Compound & Symmetry & Method & Result \\
\hline
Pb4S2SeTe & C2/m & PET-OMat-S (machine-learned potential) & lowest ω$_{opt}$(Γ) (< 0 if imaginary) 12.25 cm-1 \\
Ga2TeSe & P3m1 & MACE-MPA-0+D3(BJ) (machine-learned potential) & lowest ω$_{opt}$(Γ) (< 0 if imaginary) 22.56 cm-1 \\
NiClI & R3m & LDA & lowest ω$_{opt}$(Γ) (< 0 if imaginary) 114.6 cm-1 \\
PtNiGeSi & P2$_{1}$/m, #11 & PET-OMat-S (machine-learned potential) & lowest ω$_{opt}$(Γ) (< 0 if imaginary) 77.34 cm-1 \\
TiIrSi2 & Pmc21 & MACE-MPA-0 (machine-learned potential) & lowest ω$_{opt}$(Γ) (< 0 if imaginary) 47.31 cm-1 \\
intermetallic TiMnGa$_{2}$ & Pmmm, #47 & MACE-MPA-0 (machine-learned potential) & lowest ω$_{opt}$(Γ) (< 0 if imaginary) 74.82 cm-1 \\
InGa3AlAs5 & Imm2 & PBEsol & lowest ω$_{opt}$(Γ) (< 0 if imaginary) 46.60 cm-1 \\
intermetallic Co$_{2}$Ni$_{3}$Cu$_{2}$ & R3m, #160 & PET-OMat-S (machine-learned potential) & lowest ω$_{opt}$(Γ) (< 0 if imaginary) 59.14 cm-1 \\
strontium tin bismuth phosphide (Sr$_{2}$SnBiP$_{2}$) & P4mm, #99 & PBE & lowest ω$_{opt}$(Γ) (< 0 if imaginary) 25.50 cm-1 \\
ruthenium nickel silicide (RuNiSi$_{4}$) & C2/m, #12 & PET-OMat-S (machine-learned potential) & lowest ω$_{opt}$(Γ) (< 0 if imaginary) 99.10 cm-1 \\
lithium gallium aluminum oxide (Li$_{2}$GaAlO$_{4}$) & C2/m, #12 & PBEsol & lowest ω$_{opt}$(Γ) (< 0 if imaginary) 226.4 cm-1; relative permittivity ε$_{r}$ (electronic contribution, averaged over directions) 3.422 \\
Ge3SSeTe & P3m1, #156 & MACE-MPA-0 (machine-learned potential) & lowest ω$_{opt}$(Γ) (< 0 if imaginary) 53.62 cm-1 \\
TaNbCN & P3m1 & MACE-MPA-0 (machine-learned potential) & lowest ω$_{opt}$(Γ) (< 0 if imaginary) 130.5 cm-1 \\
PtPdSi & P-62m & PBEsol & lowest ω$_{opt}$(Γ) (< 0 if imaginary) 52.47 cm-1 \\
MgScSe2I & I-4m2 & MACE-MPA-0 (machine-learned potential) & lowest ω$_{opt}$(Γ) (< 0 if imaginary) 50.27 cm-1 \\
In$_{4}$AlP$_{3}$Sb$_{2}$ & R3m, #160 & PET-MAD-S 1.6+D3(BJ) (machine-learned potential) & lowest ω$_{opt}$(Γ) (< 0 if imaginary) 31.23 cm-1 \\